Simulation summary

At the r2SCAN+rVV10 level, ZnSi4P4Br2 (space group #166) (temperature: 300) shows an average LTC at 300 K excluding isotope scattering, from r2SCAN Boltzmann transport calculations of 21.21 W/(m K), a r2SCAN Boltzmann-equation mean phonon linewidth relative to frequency at 300 K of 1.9 %, a fraction of the phonon thermal conductivity carried by interband tunneling at 300 K (r2SCAN BTE) of 1 %, a τ_4ph⁻¹/τ_tot⁻¹ for heat-carrying modes (r2SCAN-BTE, T = 300 K) of 14 % and a phonon MFP at 50% of cumulative κ_L at 300 K from the Boltzmann transport equation with r2SCAN of 74.7 nm.